[r2SCAN] W2SSe3, ultrathin sheet, uniaxial ΔL/L_0 = +3% along the in-plane direction orthogonal to a shortest lattice vector: length of lattice vector a = 3.263 Å, cell length b = 5.851 Å, ⟨d_NN⟩ = 2.478 Å, vertical distance between the top and bottom atoms = 3.351 Å, shortest center-to-vertex distance in the S coordination polyhedron = 2.416 Å, first-shell S bond distance (max.) = 2.432 Å
[PBE] Hf4ZrC2N3 [Imm2], under biaxial strain of -0.5% in the (001) plane: first-shell Zr bond distance (max.) = 2.370 Å, lattice strain Δd/d_0 of the (001) planes = 0.281 %
[r2SCAN+D3(BJ)] AlBN2 [P-3m1], P = 4.5 GPa: theoretical bandgap energy = 1.96 eV
[PBE] CdSnSTe [R3m]: theoretical smallest direct gap = 1.278 eV
[PBEsol] β-CuGaO2, under biaxial strain of -1% in the (100) plane: strain energy = 1.408 meV atom⁻¹, average of the two in-plane principal stresses (tension taken as positive) = -1.951 GPa
[PBE+U] GdCu5Sn [Pnma]: length of lattice vector a = 8.308 Å, cell length b = 5.047 Å, c-axis lattice parameter = 10.64 Å
[PBEsol] Nb4CN3 [Amm2], ordered, space group Amm2: theoretical bandgap energy = 0.00 eV
[MACE-MPA-0 (machine-learned potential)] BaPb [Cmcm], +0.8% biaxial strain in the (001) plane: volume = 43.1 Å3/atom
[PBEsol] wurtzite InN: length of lattice vector a = 3.539 Å, c-axis lattice parameter = 5.716 Å, volumetric mass density = 6.901 g/cm^3, ⟨d_NN⟩ = 2.157 Å, shortest center-to-vertex distance in the In coordination polyhedron = 2.157 Å, first-shell In bond distance (max.) = 2.166 Å [measured: a = 3.545, c = 5.703 Å (wurtzite, 298 K), density 6.88 g/cm³]
[PET-OMat-S (machine-learned potential)] Ta2NbVO10 [Pm] (remark: without LO-TO splitting): maximum zone-center phonon frequency (no LO-TO splitting) = 972 cm-1
[revTPSS] NaLiAu2Te2 [P-3m1] (remark: doubtful: it includes the strain energy of another functional's geometry): heat of formation = -0.42 eV atom⁻¹
[r2SCAN] HfSn3O8 [P-4m2]: theoretical smallest direct gap = 2.047 eV
[PBEsol] Na3Li3Cl4I2 [P2/m], under biaxial strain of -1.5% in the (100) plane: average electron effective mass = 0.40 m₀
[PBE+D3(BJ)] hcp Ag [P63/mmc], under biaxial strain of -1.5% in the (0001) plane (remark: doubtful): strain energy = 5.649 meV atom⁻¹
[PBEsol] FeNi [P4/mmm], at the lattice parameters of FePd: theoretical bandgap energy = 0.00 eV
[r2SCAN+rVV10] hexagonal Pd2Ge, under biaxial strain of -1.5% in the (0001) plane: density of states N(E) averaged over approximately E_F ± 0.2 eV = 0.202 states/eV per atom